First-principles data

Q: What does r2SCAN meta-GGA give for BAs (F-43m) with Se on 3.12% of the As sites (1.1×10²¹ cm⁻³) (periodic array of neutral dopants, at the undoped r2SCAN lattice, no spin-orbit coupling) (remark: not checked against measurements)?
A: The Fermi level above the conduction band edge is 0.283 eV.

Q: What does HSE06 on r2SCAN geometries give for GaSb (F-43m) with Se on 6.25% of the Sb sites (1.1×10²¹ cm⁻³) (periodic array of neutral dopants, at the undoped r2SCAN+rVV10 lattice, no spin-orbit coupling) (remark: not checked against measurements; the Fermi level is uncertain; the sampled k-points may miss some valleys)?
A: The Fermi level above the conduction band edge is 0.802 eV.

Task: estimate the r2SCAN meta-GGA result for bulk BP (F-43m) in which 1.56% of the phosphorus sites are occupied by tellurium (impurity density 6.7×10²⁰ cm⁻³) (neutral dopants on a regular lattice, r2SCAN cell of the dopant-free crystal, SOC off) (remark: not checked against measurements).
Answer: Fermi level above the conduction band edge (undoped host with as many electrons in jellium) 0.193 eV

Q: What does LAK on r2SCAN geometries give for bulk InSb (F-43m) in which 1.56% of the indium sites are occupied by silicon (impurity density 2.3×10²⁰ cm⁻³) (ordered neutral dopants, r2SCAN+rVV10 lattice parameters of the pristine host, spin-orbit coupling neglected) (remark: not checked against measurements; the sampled k-points may miss some valleys)?
A: The Fermi level above the conduction band edge (undoped host with as many electrons in jellium) is 0.762 eV.

Q: What does TASK on r2SCAN geometries give for InN (P63mc) with Ge on 2.78% of the In sites (8.9×10²⁰ cm⁻³) (periodic array of neutral dopants, at the undoped r2SCAN lattice, no spin-orbit coupling) (remark: not checked against measurements)?
A: The Fermi level above the conduction band edge (undoped host with as many electrons in jellium) is 1.546 eV.

Task: estimate the LAK on r2SCAN geometries result for Si3Ge (P-4m2) doped with bismuth to 1.9×10²⁰ cm⁻³ (0.521% of the silicon sites) (ordered alloy host, neutral periodic dopants, site surrounded by 2 Si and 2 Ge, undoped r2SCAN lattice kept, Wyckoff site symmetry mm2, no SOC) (remark: not checked against measurements; another form is close in energy, and other methods may prefer it; the sampled k-points may miss some valleys).
Answer: Fermi level above the conduction band edge (undoped host with as many electrons in jellium) 0.200 eV

Task: estimate the r2SCAN on r2SCAN+rVV10 geometries result for rhenium-doped 2H-MoS2 (P63/mmc) at a doping level of 3.7×10²⁰ atoms/cm³ (2% Mo-site substitution) (layered bulk, neutral dopants in a periodic supercell, undoped r2SCAN+rVV10 lattice parameters, without SOC) (remark: not checked against measurements).
Answer: Fermi level above the conduction band edge (undoped host with as many electrons in rigid bands) 0.075 eV and density of states at the Fermi level (undoped host with as many electrons in rigid bands) 1.2e+22 per eV per cm³

Task: estimate the HSE06 on r2SCAN geometries result for Fd-3m diamond containing 5.5×10²¹ cm⁻³ of substitutional Bi (3.12% of all C sites) (neutral dopants on a regular lattice, r2SCAN cell of the dopant-free crystal, SOC off) (remark: not checked against measurements; dopant states pin the Fermi level, so the carrier count is an estimate).
Answer: Fermi level above the conduction band edge (undoped host with as many electrons in rigid bands) 0.164 eV and density of states at the Fermi level (undoped host with as many electrons in rigid bands) 5.7e+21 per eV per cm³